Simulation summary

Compound  Symmetry  Case  Theory  Remark  Result
MoO2Br2* + Al* -> MoO2Br* + AlBr* on Mo (321)  -  -  rev-vdW-DF2  this method puts whole depositions too far uphill  reaction energy for separately adsorbed reactants and products -0.18 eV
Si4O5N2 on (001)-oriented Si  -  N atom (bonded to 3 Si at 1.71 to 1.75 Å; 2.2 Å from the defect's centre; 0.3 Å into the amorphous Si4O5N2 from the interface) at interstitial H (charge -1; 1.9 Å into the Si from the interface) in a stack  PBEsol ΔSCF on HSE06 geometries  atoms' shifts narrowly missed their lab check; one small model of the interface  N 1s binding energy shift with respect to the same atom without the defect -0.98 eV; initial-state N 1s binding energy shift relative to the same atom in the defect-free structure -0.98 eV; final-state component of the N 1s CLS vs. the same atom in the defect-free cell 0.00 eV
amorphous SiO2 with 4.1 OH per nm²  -  reaction O-H* + Hf(OiPr)4 → O-Hf(OiPr)3* + iPrOH (Hf(OiPr)4 = tetraisopropoxohafnium) at a full inhibitor layer of (dimethylamino)trimethylsilane (bound by SiMe3(NMe2) + H* → SiC3H9* + C2H7N; 2.8 per nm²), less one molecule per cell,, 1.45 nm² cell  rev-vdW-DF2//r2SCAN+rVV10  not checked against measurements; from a constrained structure, not a true saddle; one patch of a glass that a learned potential made; the slab has a lower form  energy of the transition state with respect to the separated reactants -0.48 eV; TS energy on the inhibited surface relative to that on the uninhibited surface, each at its best site 0.69 eV
an isolated pair of neutral Zn and Tl atoms  -  lowest electronic state found, relative to the separate atoms  scalar-relativistic LDA  not checked against measurements; lacks spin-orbit coupling, which matters here  interaction potential at an internuclear distance of 1.1 Å 127.6 eV; interaction potential at an internuclear distance of 1.2 Å 80.99 eV; interaction potential at an internuclear distance of 1.3 Å 51.88 eV; interaction potential at an internuclear distance of 1.4 Å 33.30 eV; interaction potential at an internuclear distance of 1.5 Å 21.31 eV; interaction potential at an internuclear distance of 1.6 Å 13.57 eV
Ru(0001) with 4.0 Cl/nm² on the terrace  -  etch step *RuO2 + *Cl → RuO2Cl(g) (the Ru is an adatom, and takes Cl from the terrace), 1.01 nm² cell  transition-state theory on RPBE//r2SCAN+rVV10  not checked against measurements; a higher saddle may lie on the way; the products lie above the transition state  decimal logarithm of the rate constant for surmounting the barrier (s⁻¹) at T = 25 °C 5.7; decimal logarithm of the rate constant for surmounting the barrier (s⁻¹) at T = 250 °C 8.8; decimal logarithm of the rate constant for surmounting the barrier (s⁻¹) at T = 600 °C 10.5
amorphous InGaZnO4 of low density (5.53 g/cm³)  -  O atom (bonded to 2 Ga and 1 Zn; 3.30 Å from the defect) at interstitial H (charge -1; as a hydroxyl; nearest metals Ga at 2.6 Å, Ga at 2.7 Å, Zn at 2.8 Å, In at 2.9 Å and In at 3.0 Å)  DFT (r2SCAN)  such values missed their lab check; a learned potential made the glass; metals trap two of the electrons, and in HSE06 such forms are almost never as stable as charge +1; includes a lasting rearrangement of the glass  C_Q(¹⁷O) 5.28 MHz; quadrupolar asymmetry 0.40
the reaction Cu(cyclo[CH2CH2CHCHCH2CHCHCH])(hfac)* → Cu(hfac)* + cyclo[CH2CH2CHCHCH2CHCHCH]* on Al-terminated θ-CuAl2(001)  -  hfac: hexafluoroacetylacetonate  RPBE//rev-vdW-DF2  a pose with a barely broken bond is lower; the saddle has no imaginary mode on a rigid slab; further bonds break past the saddle  Ea from the adsorbed reactant 1.10 eV
4H-SiC  P63mc  W on C's site, 4H polytype, hexagonal (h) C site, neutral, W relaxed off the site, like an interstitial beside a vacancy, 1e20 defects/cm³, 300 K, relaxation-time approximation  PBEsol (partly with r2SCAN force constants) + T-matrix and Boltzmann transport  the same calculation in r2SCAN missed its lab check; from a small supercell, whose images affect the defect strongly  phonon frequency at 50% cumulative lattice thermal conductivity 2.1 THz; MFP below which phonons contribute 50% of the lattice thermal conductivity 480 nm
pseudomorphic Ni/W(100)  -  1 monolayer  r2SCAN+rVV10  the slab's magnetism may be an artefact  work function 5.12 eV; closest film–substrate contact to W, first film layer 2.52 Å; q_Bader per atom (first layer) -0.44 e; magnitude of the Hirshfeld spin moment per top-layer atom 0.04 μB; Ed − EF of the surface layer -1.87 eV
F-substituted H:Si(100)-(2×1) (3.4 F/nm² replacing H, originally one H per dimer atom)  -  recoil ejection of F from the surface, kick along the outward normal to the F atom, which has 1 F-Si bond to the surface and is outermost, 1.18 nm² cell at 0 K  DFT (r2SCAN)  Bader's method divides the host's own bonds unreliably  mean Bader charge on the bonded Si neighbors before the kick 0.78 e
fluorinated α-Al2O3(0001), θ(F) = 10.2 nm⁻²  -  ligand transfer F* + SiHCl(CH3)2 → Cl* + SiHF(CH3)2, which hands Cl to a top Al atom (originally bonded to 2 O and 2 F), 1.37 nm² cell  transition-state theory on r2SCAN+rVV10  this method missed its lab check on barriers; the starting site has a lower form  log10 r (r in s⁻¹ per free site) from the gas phase at 1 Torr, 150 °C 2.8; log10 r (r in s⁻¹ per free site) from the gas phase at 1 Torr, 250 °C 2.4; log10 r (r in s⁻¹ per free site) from the gas phase at 1 Torr, 350 °C 2.1; log10(k/s⁻¹) from the adsorbed state at 150 °C 6.5; log10(k/s⁻¹) from the adsorbed state at 250 °C 7.7; log10(k/s⁻¹) from the adsorbed state at 350 °C 8.4
gas-phase reaction [TaBr5]2 → 2 TaBr5  -  -  a collision-limit estimate on ωB97M-V//PBE0-D3(BJ)  not checked against measurements; at the collision or kT/h limit  log10 of the upper-bound first-order rate constant (s⁻¹) in the high-pressure limit at 300 °C 13.1